First-principles data

Calculations on the reaction in water in which peracetic acid oxidizes the Si–Si bond of SiH2(OH)–SiH3 (a molecular model of silicon) (reactants plus 3 explicit H2O, etchant conc. 1 M, multistep oxidative route) with ωB97M-V/SMD//B3LYP-D4 (remark: this method missed its lab check) yield a gas-phase electronic part of the Gibbs energy barrier at 25 °C of 22.3 kJ/mol, a continuum solvation part of the Gibbs energy barrier at 25 °C of 0.0 kJ/mol, a zero-point part of the Gibbs energy barrier at 25 °C of 6.7 kJ/mol, a thermal enthalpy part of the Gibbs energy barrier at 25 °C of -3.6 kJ/mol and an entropic (-TΔS) part of the Gibbs energy barrier at 25 °C of 59.2 kJ/mol.
With PBE0-D3(BJ) on r2SCAN+rVV10 geometries, we obtain for the reaction Si-H + H2 → Si-H + H2 of one molecule with one Si-H bond in amorphous hydrogenated silicon carbide (a-SiC:H) containing 42 at.% hydrogen (Si40C44H60 model) (at one typical bond of length 1.48 Å, where the Si under attack is bound to H at 1.48 Å and three C at 1.84, 1.88 and 1.95 Å, and the departing H to 1 Si) (remark: barely checked against measurements; the glass is a bond-switching model; other bonds change too; probably about 0.2 eV too low, to judge by coupled cluster on molecules) a transition-state energy (relative to the free gas and the empty glass) of 2.74 eV and an activation barrier (from the molecule's lowest state beside the bond) of 2.73 eV.
With rev-vdW-DF2, we obtain for the splitting of surface-bound Si2H6 into 2 surface-bound SiH3 fragments on molybdenum(110) with a pre-existing chlorine coverage of 5.3 atoms per nm² (1.12 nm² of surface per periodic cell) (remark: this method missed its lab check on clean surfaces' barriers; an adsorbate has partly split; it may split as it lands; the layer rearranges into a higher form than its reference, and a lower one may exist) an activation barrier from the adsorbed reactant of 0.46 eV.
With hybrid DFT (HSE06), we obtain for cation-codoped polar orthorhombic Hf0.5Zr0.5O2 containing Sc (6.25% of cation sites) and Ta (6.25% of cation sites) (σ = 0, single SQS configuration, Hf14Zr14Sc2Ta2O64) (remark: not checked against measurements) a mean optical permittivity of 4.58.
With r2SCAN-D4//PBE0-D3(BJ), we obtain for the gas-phase reaction Pb(OiPr)4 → PbH(OiPr)3 + Me2CO (remark: not checked against measurements) a reaction enthalpy at 298 K of 56.4 kJ/mol.
With r2SCAN+rVV10, we obtain for hydroxylated α-Al2O3(0001) (15.3 bridging OH per nm²) with adsorbed AlF3 (molecular adsorption, coverage 0.73 nm⁻²) (remark: not checked against measurements; counts from the monomer, though the vapour can be largely dimers) an adsorption energy (negative if bound) of -2.88 eV.
Calculations on the decomposition of surface-bound BH3 to surface-bound BH2 and hydrogen adatom on Rh(111) with r2SCAN+rVV10//rev-vdW-DF2 (remark: not checked against measurements; the slab's lower magnetic state isn't used) yield a reaction energy (each species adsorbed separately) of -0.12 eV.
Calculations on an O atom (bonded to 3 In; 3.49 Å from the defect) at interstitial H (charge -1; as H on metal; nearest metals Ga at 1.7 Å, Zn at 1.8 Å, Zn at 2.6 Å, In at 3.0 Å and Ga at 3.1 Å) in InGaZnO4 (amorphous, quench rate = 270 K/ps) with DFT (r2SCAN) (remark: such values missed their lab check; a learned potential made the glass; usually not the lowest form at this charge) yield a quadrupole coupling C_Q of ¹⁷O of 4.33 MHz and a field-gradient asymmetry η of 0.74.
Calculations on gaseous MoCl3(OiPr)⁺ (doublet, cation of: trichloro(isopropoxo)molybdenum) with ωB97X-D3(BJ) yield a largest Cl-Mo-O angle of 118 degrees.
Calculations on tetragonal SrNb4O6 (space group No. 123) (geometry optimized at the r²SCAN level) with HSE06 + Boltzmann transport with a constant mean free path (remark: the same calculation in r2SCAN missed its lab check; the mean Hall coefficient's sign depends on the scattering that is assumed; so anisotropic that a polycrystal's value can lie far from the mean; numerically unsure, as it hardly conducts in one direction) yield an apparent carrier density from the size of the mean Hall coefficient at 295 K of 1.01 ×10²² cm⁻³.
Calculations on the reaction of the OH⁻ anion with InCl2(H2O)–SbH2 (model compound for InSb) that cleaves the In–Sb linkage in water (3 further explicit waters, etchant at 1 mol/L, an alternative to the lowest path found, hydrolysis) with ωB97M-V/SMD//B3LYP-D4 (remark: this method missed its lab check; the metal has fewer neighbors than in many solids, so may react far more easily than its film; the metal may hold too few waters; ωB97M-V's barriers on metals are below measured ones) yield a Gibbs energy barrier at 25 °C (largest rise from the reactants or any minimum reached first) of 147.8 kJ/mol.
With ωB97M-V/C-PCM//B3LYP-D4, we obtain for silicon–fluorine bond scission in Si(OH)2F-F on reaction with OH⁻ under aqueous conditions (3 added explicit waters, c(etchant) = 1 mol/L, along the associative path) (remark: this method missed its lab check) a Gibbs energy barrier at 25 °C (largest rise from the reactants or any minimum reached first) of 51.4 kJ/mol and a log10 of the Eyring rate per bond in s⁻¹ (25 °C, 1 mol/L of etchant) of 3.8.
Calculations on an In atom (bonded to 5 O; to 6 O without the defect; 2.60 Å from the defect) at an O vacancy holding one H (charge +1; as H on metal; the missing O was bonded to 3 In and 1 Ga; nearest metals In at 2.1 Å, Ga at 2.1 Å, In at 2.4 Å, In at 2.6 Å and In at 3.3 Å) in indium gallium oxide (amorphous, 2 In per 1 Ga) with LAK on r2SCAN geometries (remark: such values missed their lab check, which had only other elements; a learned potential made the glass) yield a quadrupole coupling C_Q of ¹¹⁵In of -206 MHz.
With PBEsol on rescaled r2SCAN geometries, we obtain for an unsupported 1.09-nm-thick nanosheet with (110) faces, made of cubic iridium (space group No. 225) (8-atomic-layer slab, ordered Cl adsorption on the top side at a coverage of 9.5 × 10¹⁴ atoms/cm², conduction along [1-10] at 300 K) (remark: not checked against measurements; functionals differ widely on its moments; the adsorbed atoms are so close that they probably repel and overlap) a ballistic conductance per width (Fermi level shifted by -0.2 eV) of 18.1 G₀/nm, a ballistic conductance per width (Fermi level shifted by -0.1 eV) of 18.3 G₀/nm, a ballistic conductance per width (Fermi level shifted by +0.1 eV) of 21.8 G₀/nm and a ballistic conductance per width (Fermi level shifted by +0.2 eV) of 21.6 G₀/nm.
With HSE06 on r2SCAN+rVV10 geometries, we obtain for P21/c Hf0.5Zr0.5O2 (coherent with the (111) plane of the polar phase at +3% biaxial strain, in its own most stable orientation, one SQS supercell (Hf16Zr16O64)) (remark: not checked against measurements) a calculated band gap of 5.6 eV.
Calculations on interstitial Y in a-SiCN:H with 39 at.% H (+3 charge state, Fermi level at the middle of the gap, averaged over supercells using the most stable site in each) with DD-PBE0 on r2SCAN geometries (remark: not checked against measurements; the glass is a bond-switching model; the glass settled further in some cells) yield a solution energy (against a free Y atom) of -1.79 eV.
Calculations on the gas-phase reaction W(OEt)6 → W(OEt)5 + OEt with PBE0-D3(BJ) (remark: not checked against measurements) yield a bond dissociation enthalpy at 298 K of 296.9 kJ/mol and a reaction entropy at 298 K and 1 bar of 214 J/(mol K).
Calculations on the N_O defect in a-In-Ga-Zn-O with a cation ratio of In:Ga:Zn = 3:2:1 (O site, original bond lengths Ga–O 1.91 Å, In–O 2.17 and 2.21 Å, Zn–O 2.24 Å) with HISS (remark: a learned potential made the glass; not checked against measurements, and a related check on crystals missed; a single hole may be bound too weakly; one site in one model) yield an effective correlation energy U of 0.26 eV.
With DFT (r2SCAN), we obtain for cubic germanium (space group No. 227) (sheared along [11-2] on the (111) plane with hydrostatic pressure held at 8 GPa, remaining stresses relaxed, stress and strain referenced to the hydrostatically compressed crystal) a strain normal to the plane (at 1.4% shear strain) of 0.0 %, a strain normal to the plane (at 3.5% shear strain) of 0.0 %, a strain normal to the plane (at 7% shear strain) of 0.1 %, a strain normal to the plane (at 10.5% shear strain) of 0.1 %, a strain normal to the plane (at 14% shear strain) of 0.2 % and a strain normal to the plane (at 17.5% shear strain) of 0.2 %.
With DFT (r2SCAN), we obtain for Pt5TlAs (space group P4/mmm) (r2SCAN structure) a mean Fermi velocity of 6.68 ×10⁵ m/s.
With r2SCAN+rVV10//PBE0-D3(BJ), we obtain for the gas-phase reaction Si(CH3)3(OC(CH3)(CHC(CH3)(O))) → Si(CH3)3(OC(CH3)(CHCO)) + CH3 a reaction enthalpy at 298 K of 324.7 kJ/mol.
Calculations on the gas-phase reaction Al(CH3CH(CH2)CH3)2Cp → Al(CH3CH(CH2)CH3)(CH3)Cp + CH3CHCH2 with transition-state theory on ωB97M(2)//PBE0-D3(BJ) with Lindemann falloff (remark: the same calculation in ωB97M-V missed its lab check on main-group rates; a bond opens before this saddle, over an unknown barrier) yield a log10 of an upper bound on the rate constant in s⁻¹ (300 °C, in 100 Pa of N2) of -4.4.
With r2SCAN on HSE06 geometries, we obtain for Co_i in monoclinic hafnium(IV) oxide (charge 0, spin 1/2, about C1 symmetry, nucleus: Hf with 7 O at 2.06 to 2.28 Å and 1 Co at 2.71 Å, 2.71 Å from the atom with the most spin) (remark: hardly checked against measurements for such a metal; the orbital term is left out, and may be large; the isotropic part lacks core polarization) an isotropic ¹⁷⁷Hf hyperfine coupling a of -2.96 MHz and an axial ¹⁷⁷Hf hyperfine coupling b (A∥ = a + 2b) of -2.96 MHz.
With r2SCAN + Landauer transport, we obtain for the Ru-rich (1 0 0) antiphase boundary with displacement vector 1/2[1 -1 1] in CsCl-type RuAl (remark: this method missed its lab check on pure metals' clean boundaries) a specific resistance of 3.71 fΩ m², a mean electron reflection probability of 82.5 % and a Landauer conductance per area of 0.2226 ×10¹⁵ S/m².
With LAK + Landauer transport, we obtain for an asymmetric Σ75 (3 -4 0)/(2 -11 10) coincidence site lattice boundary of 52.2° misorientation in CsCl-type IrAl with Ir substituted for Al (lowest-energy configuration found, 2.98 antisites/nm²) (remark: the same calculation in r2SCAN missed its lab check on pure metals' clean boundaries; includes any change in the boundary's own structure; may not be converged) a specific resistance added to the clean boundary's of -1.37 fΩ m².
Calculations on the gas-phase reaction Mg(acac)2(NCMe) → Mg(acac)2 + MeCN (NCMe: acetonitrile, acac: acetylacetonato) with ωB97M-V//PBE0-D3(BJ) (remark: not checked against measurements) yield a bond dissociation enthalpy at 298 K of 27.4 kJ/mol, a Gibbs energy of reaction at 298 K and 1 bar of -6 kJ/mol, a Gibbs energy of reaction at 500 K and 1 bar of -32 kJ/mol and a Gibbs energy of reaction at 700 K and 1 bar of -58 kJ/mol.
Calculations on β-Ga2O3 (C2/m) with Al on 1.67% of the Ga sites (6.3×10²⁰ cm⁻³) (periodic array of neutral dopants, site beside 6 O, at the undoped r2SCAN lattice, site symmetry m, no spin-orbit coupling) with DFT (r2SCAN) (remark: not checked against measurements; another form is close in energy, and other methods may prefer it) yield a band velocity relative to the undoped band's (corrected for the array's band folding, conduction band, at the level that one electron per dopant would reach) of 0.99, a spectral weight kept by the unfolded band (conduction band, at the level that one electron per dopant would reach) of 100 %, a share of the band on Al (conduction band, at the level that one electron per dopant would reach) of 0.3 % and a share of the band on the replaced atom before doping (conduction band, at the level that one electron per dopant would reach) of 0.9 %.
Calculations on an extra Cl atom in amorphous Ru50Ta50 (in one cell, at the highest saddle of the easiest endless path, with nearby atoms Ru 2.32, Ta 2.39, Ru 2.49, Ru 2.50, Ta 2.60, Ta 2.61 Å away, without zero-point energy) with PBEsol on rescaled r2SCAN geometries (remark: not checked against measurements; for H in metallic glasses such barriers are mostly above the measured ones; a learned potential made the glass) yield an activation energy of permeation (per atom, from Cl2 gas) of 2.74 eV and an activation energy of diffusion of 2.20 eV.
Calculations on orthorhombic Y3Pd2Si3 (space group No. 63) (r2SCAN-optimized geometry with lattice parameters a < b < c) with r2SCAN + Boltzmann transport with a constant mean free path (remark: this method missed its lab check; so anisotropic that a polycrystal's value can lie far from the mean) yield an apparent carrier density from the size of the mean Hall coefficient at 295 K of 1.50 ×10²² cm⁻³ and a Hall mobility at 295 K per nm of mean free path of 1.28 cm²/(V s).
With r2SCAN-D4//ωB97X-D3(BJ), we obtain for the gas-phase reaction HfCl4 + Si(NH2)3 → HfCl3 + SiCl(NH2)3 (second reactant: a molecular model of a K centre, which is a threefold Si with an unpaired electron; surface modeled: silicon nitride) (remark: not checked against measurements; the pair has a much lower bound form, so the molecule may stay on the site instead; strong spin-orbit coupling is left out) a reaction enthalpy at 298 K of 10.4 kJ/mol.
With transition-state theory on r2SCAN+rVV10, we obtain for the reaction B-O + NH3 → B-NH2 + H-O of one molecule with one B-O bond in borosilicate glass with four B to 15 Si (modelled as Si30B8O72) (at one 1.37 Å bond picked for a low transition state, with the attacked B bonded to 3 O, and the leaving O to 1 B and 1 Si at an angle of 124° to the bond) (remark: not checked against measurements; the glass is a bond-switching model; no tunnelling or back reaction) a log10 of the prefactor in s⁻¹ (including the zero-point term, 25 °C) of 14.8, a log10 of the rate constant in s⁻¹ (once the molecule is beside the bond, 400 °C) of 3.7, a log10 of the rate per bond in s⁻¹ (in equilibrium with the gas at 1 bar, 400 °C) of 2.4, a log10 of the prefactor in s⁻¹ (including the zero-point term, 400 °C) of 13.7, a log10 of the rate constant in s⁻¹ (once the molecule is beside the bond, 900 °C) of 7.7 and a log10 of the rate per bond in s⁻¹ (in equilibrium with the gas at 1 bar, 900 °C) of 3.5.
Calculations on the reaction O-[C5H15N2Si]* + MoCl5 → O-MoCl4* + [C5H15N2Si]Cl at a full inhibitor layer of tris(dimethylamino)(methyl)silane (bound by SiMe(NMe2)3 + H* → SiC5H15N2* + C2H7N; 1.4 per nm²) on amorphous SiO2 with 4.1 OH per nm² (1.45 nm² cell) with r2SCAN+rVV10 (remark: not checked against measurements; one patch of a glass that a learned potential made; the slab has a lower form) yield a transition-state energy (relative to the separated reactants) of 1.06 eV, a reaction energy (from the separated reactants to the adsorbed products) of -0.04 eV and a reaction energy (from the separated reactants to the separated products) of 0.30 eV.